Computed values

When lithium niobium oxide (LiNbO₃) in P4mm, #99 ([001], [110] shear strain component = +2.25%) is calculated with PBEsol, the ΔE vs. the undeformed cell is 0.735 meV/atom and the τ_shear is 0.852 GPa.
When La2YTiO6 in P3m1 is calculated with SevenNet-l3i5 (machine-learned potential), the average volume per atom is 14.1 Å^3/atom.